Relaxed structures from a DFT study of the aqueous cleavage of the Si-Br bond of Si(SiH3)3-Br (a cluster model of silicon after a halogen's etch) by F⁻; 1 further explicit water

They can include metastable forms and fragments. Learned potentials proposed many of the starting structures.

The reactants' complex (1 Br, 1 F, 11 H, 1 O and 4 Si atoms, charge -1, singlet), relaxed in B3LYP-D4 in a continuum of water:
18
pbc="F F F"
Si 1.371 -0.636 -2.542
Si 0.444 -0.193 -0.429
Si -1.355 -1.607 0.05
Si 0.121 2.096 -0.078
Br 2.147 -0.823 1.019
F -1.705 0.719 1.42
O -0.414 0.292 3.542
H 0.397 -0.284 -3.612
H 2.607 0.164 -2.748
H 1.711 -2.078 -2.67
H -2.634 -1.087 -0.49
H -1.089 -2.881 -0.692
H -1.45 -1.986 1.477
H 1.168 2.795 -0.89
H 0.347 2.518 1.322
H -1.182 2.562 -0.61
H -0.931 0.462 2.684
H 0.448 -0.034 3.246

The products' complex (1 Br, 1 F, 11 H, 1 O and 4 Si atoms, charge -1, singlet), relaxed in B3LYP-D4 in a continuum of water:
18
pbc="F F F"
Si -1.748 -0.76 -0.372
Si -0.021 -0.395 1.173
Si 2.072 -1.251 0.546
Si 0.024 1.74 2.146
Br 0.802 1.418 -1.179
F -0.467 -1.382 2.466
O -0.611 0.534 -4.075
H -1.251 -1.353 -1.64
H -2.504 0.481 -0.681
H -2.721 -1.733 0.212
H 2.075 -1.774 -0.844
H 3.159 -0.251 0.695
H 2.411 -2.399 1.443
H 1.371 2.363 2.078
H -0.97 2.66 1.539
H -0.325 1.613 3.594
H -1.089 -0.288 -3.887
H -0.206 0.775 -3.213

An intermediate (1 Br, 1 F, 11 H, 1 O and 4 Si atoms, charge -1, singlet), relaxed in B3LYP-D4 in a continuum of water:
18
pbc="F F F"
Si -1.197 -1.579 1.172
Si -0.181 0.29 0.194
Si 2.025 -0.006 -0.535
Si -0.692 2.371 1.138
Br 1.259 0.133 2.757
F -1.021 0.379 -1.299
O -0.561 -1.563 -3.27
H -2.241 -2.121 0.248
H -1.883 -1.242 2.446
H -0.227 -2.676 1.418
H 2.914 1.1 -0.097
H 2.595 -1.299 -0.077
H 2.059 -0.024 -2.03
H -1.564 3.146 0.203
H 0.525 3.189 1.372
H -1.442 2.235 2.413
H -0.754 -0.874 -2.606
H 0.386 -1.459 -3.448
